| compound | space group | system | method | result |
|---|---|---|---|---|
| Mn₅Ga₆ | Immm, No. 71 | - | HSE12 | average DOS within approximately ±0.4 eV of the Fermi level 0.284 states/eV per atom; spin polarization ratio near the Fermi energy -22.90 %; highest spin moment of any atom 3.973 μB |
| HfWC | P31m, No. 157 | W_Hf⁰, supercell of 27 atoms | HISS | average DOS within approximately ±0.4 eV of the Fermi level 0.261 states/eV per atom |
| SrNi2Ga2 | Cmme | Co substituting for Ni (5-fold site), 1 in 12 | DFT (PBEsol) | average DOS within approximately ±0.4 eV of the Fermi level 0.631 states/eV per atom |
| δ′-Ti₂N | I4₁/amd, No. 141 | S_N, site fraction 1/10 | DFT (PBEsol) | average DOS within approximately ±0.4 eV of the Fermi level 0.501 states/eV per atom |
| Sr₂CaPd₄Sb₃ | P4̄m2, No. 115 | V_Pd⁰ (site 2 of 3), supercell of 30 atoms | optB88-vdW | average DOS within approximately ±0.4 eV of the Fermi level 0.468 states/eV per atom |
| Ca₂MgPt₄Ge₃ | C222, No. 21 | V_Pt⁰ (site 2 of 3), supercell of 30 atoms | DFT (PBEsol) | average DOS within approximately ±0.4 eV of the Fermi level 0.470 states/eV per atom |
| Co₂AlSi₂ | P3̄m1, No. 164 | Ag_Co, site fraction 1/12 | DFT (PBEsol) | average DOS within approximately ±0.4 eV of the Fermi level 0.271 states/eV per atom |
| Ir₄InSe₈ | I4̄m2, No. 119 | - | hybrid DFT (HSE06) | average DOS within approximately ±0.4 eV of the Fermi level 0.485 states/eV per atom |
| Ti₂TaAl₉ | C2/m, No. 12 | - | hybrid DFT (HSE06) | average DOS within approximately ±0.4 eV of the Fermi level 0.269 states/eV per atom |
| YRhNiB₂C | I4̄m2, No. 119 | Cᵢ⁰, supercell of 30 atoms | hybrid DFT (HSE06) | average DOS within approximately ±0.4 eV of the Fermi level 0.212 states/eV per atom |
| AuCu₃ | P6₃/mmc, No. 194 | - | hybrid DFT (HSE06) | average DOS within approximately ±0.4 eV of the Fermi level 0.253 states/eV per atom |
| Sc₄As₃Se | Cmmm, No. 65 | V_Se⁰, supercell of 32 atoms | DFT (PBEsol) | average DOS within approximately ±0.4 eV of the Fermi level 0.310 states/eV per atom |
| Ta₃WIr₄ | Pmmm, No. 47 | Pt_Ir (next to 4 Ir, 6 Ta and 2 W), site fraction 1/16 | r2SCAN+SOC | average DOS within approximately ±0.4 eV of the Fermi level 0.600 states/eV per atom |
| SrCa3Pt | Pm-3m | - | hybrid DFT (HSE06) | average DOS within approximately ±0.4 eV of the Fermi level 0.561 states/eV per atom |
| KNa2NiO2 | I4/mmm | - | DFT (PBEsol) | average DOS within approximately ±0.4 eV of the Fermi level 0.453 states/eV per atom; spin polarization ratio near the Fermi energy -97.55 %; highest spin moment of any atom 0.728 μB |
| Ti₂Nb₈Ge₃Si₃ | P1, No. 1 | Ti_Si⁰ (site 1 of 2), supercell of 32 atoms | DFT (PBEsol) | average DOS within approximately ±0.4 eV of the Fermi level 0.695 states/eV per atom |
| Mg2Rh4SnGe | P4/mmm | neutral O interstitial, 32-atom cell | DFT (PBEsol) | average DOS within approximately ±0.4 eV of the Fermi level 0.320 states/eV per atom |
| Mo₄AlGeC₂ | P6̄m2, No. 187 | Nᵢ⁰, supercell of 32 atoms | LAK | average DOS within approximately ±0.4 eV of the Fermi level 0.505 states/eV per atom |
| Sc4SnC2Se | P-6m2 | neutral Se-on-Sn antisite, 32-atom cell | TM | average DOS within approximately ±0.4 eV of the Fermi level 0.217 states/eV per atom |
| Ca₂Rh₄InSb₃ | P4̄m2, No. 115 | V_Sb⁰ (5-fold site), supercell of 30 atoms | vdW-DF-C09 | average DOS within approximately ±0.4 eV of the Fermi level 0.588 states/eV per atom |
| Ca2HfZrSb4 | P2/m | neutral Hf-on-Zr antisite, 32-atom cell | DFT (r2SCAN) | average DOS within approximately ±0.4 eV of the Fermi level 0.204 states/eV per atom |
| Co₆BGe₂ | P6̄2m, No. 189 | Co_Ge⁰, supercell of 27 atoms | DFT (PBEsol) | average DOS within approximately ±0.4 eV of the Fermi level 1.166 states/eV per atom; spin polarization ratio near the Fermi energy -49.06 %; net spin magnetic moment per cell 18.83 μB; highest spin moment of any atom 1.508 μB |
| CaY₂Ag₆ | P6/mmm, No. 191 | V_Y⁰, supercell of 27 atoms | r2SCAN+D3(BJ)-ATM | average DOS within approximately ±0.4 eV of the Fermi level 0.513 states/eV per atom |
| La₆ZnGa₅ | Immm, No. 71 | - | hybrid DFT (HSE06) | average DOS within approximately ±0.4 eV of the Fermi level 0.522 states/eV per atom |
| Ni₂Au₂In | C2/c, No. 15 | Hg_Au (next to 2 Au, 2 In and 6 Ni), site fraction 1/12 | AM05 | average DOS within approximately ±0.4 eV of the Fermi level 0.657 states/eV per atom |
| AgRa₂ReS₄O₂ | I4/mmm, No. 139 | - | DFT (PBEsol) | average DOS within approximately ±0.4 eV of the Fermi level 0.329 states/eV per atom |
| LaTi₂AlO₆ | Pmc2₁, No. 26 | - | DFT (PBEsol) | average DOS within approximately ±0.4 eV of the Fermi level 0.431 states/eV per atom |
| Hf₃Zr₂CN₄ | I4mm, No. 107 | - | DFT (PBEsol) | average DOS within approximately ±0.4 eV of the Fermi level 0.267 states/eV per atom |
| W₂MoCo₃ | Pmm2, No. 25 | V_Mo⁰, supercell of 36 atoms | optB88-vdW | average DOS within approximately ±0.4 eV of the Fermi level 1.244 states/eV per atom; spin polarization ratio near the Fermi energy -10.20 %; net spin magnetic moment per cell 7.003 μB; highest spin moment of any atom 0.791 μB |
| Pt₅Al₃ | Pbam, No. 55 | - | DFT (LDA) | average DOS within approximately ±0.4 eV of the Fermi level 0.293 states/eV per atom |
| YAg₇Al₅ | C2, No. 5 | Al_Ag⁰ (next to 5 Ag, 5 Al and 2 Y), supercell of 26 atoms | optB88-vdW | average DOS within approximately ±0.4 eV of the Fermi level 0.289 states/eV per atom |
| ZrTaSeTe₃ | P3m1, No. 156 | Te_Ta⁰, supercell of 24 atoms | rev-vdW-DF2 | average DOS within approximately ±0.4 eV of the Fermi level 0.448 states/eV per atom |